First-principles data

## kesterite Cu2ZnGeS4 in I-4, temperature: 300, doping: 20
r²SCAN with spin-orbit coupling results
n-type conductivity mass at room temperature and a doping level of 10²⁰ cm⁻³: 0.39 m_0
peak thermoelectric power factor (PF) for electrons at room temperature with a constant relaxation time of 10 fs: 5.1 μW/(cm K²)
maximum n-type power factor along the best axis at room temperature (τ = 10 fs): 6.0 μW/(cm K²)
conductivity effective mass at a hole concentration of 10²⁰ cm⁻³ and 300 K: 1.04 m_0
(S²σ)_max for hole doping (CRTA, τ = 10 fs, T = 300 K): 16.8 μW/(cm K²)
best-axis power factor S²σ at optimal hole doping at room temperature for a relaxation time of 10 fs: 17.1 μW/(cm K²)

## rhombohedral ordered BaHf0.25Ti0.75O3 in R3m, temperature: 300, doping: 20
r²SCAN with spin-orbit coupling results
n-type conductivity mass at room temperature and a doping level of 10²⁰ cm⁻³: 1.35 m_0
peak thermoelectric power factor (PF) for electrons at room temperature with a constant relaxation time of 10 fs: 22.8 μW/(cm K²)
maximum n-type power factor along the best axis at room temperature (τ = 10 fs): 23.4 μW/(cm K²)
conductivity effective mass at a hole concentration of 10²⁰ cm⁻³ and 300 K: 2.10 m_0
(S²σ)_max for hole doping (CRTA, τ = 10 fs, T = 300 K): 34.6 μW/(cm K²)
best-axis power factor S²σ at optimal hole doping at room temperature for a relaxation time of 10 fs: 34.6 μW/(cm K²)

## Na3Li4Ca4Bi5 in I-4, temperature: 300, doping: 20
r²SCAN with spin-orbit coupling results
n-type conductivity mass at room temperature and a doping level of 10²⁰ cm⁻³: 0.39 m_0
peak thermoelectric power factor (PF) for electrons at room temperature with a constant relaxation time of 10 fs: 8.4 μW/(cm K²)
maximum n-type power factor along the best axis at room temperature (τ = 10 fs): 8.9 μW/(cm K²)
conductivity effective mass at a hole concentration of 10²⁰ cm⁻³ and 300 K: 1.87 m_0
(S²σ)_max for hole doping (CRTA, τ = 10 fs, T = 300 K): 12.5 μW/(cm K²)
best-axis power factor S²σ at optimal hole doping at room temperature for a relaxation time of 10 fs: 13.1 μW/(cm K²)

## rhombohedral Sb2Te2Se in R3m, temperature: 300, doping: 20
r²SCAN results
n-type conductivity mass at room temperature and a doping level of 10²⁰ cm⁻³: 0.64 m_0
n-type Fermi surface complexity factor Nv*K* at 10²⁰ cm⁻³ and 300 K: 0.3
maximum n-type power factor along the best axis at room temperature (τ = 10 fs): 7.5 μW/(cm K²)
conductivity effective mass at a hole concentration of 10²⁰ cm⁻³ and 300 K: 0.41 m_0
complexity factor Nv*K* at a hole doping level of 10²⁰ cm⁻³ and T = 300 K: 3.4
best-axis power factor S²σ at optimal hole doping at room temperature for a relaxation time of 10 fs: 11.2 μW/(cm K²)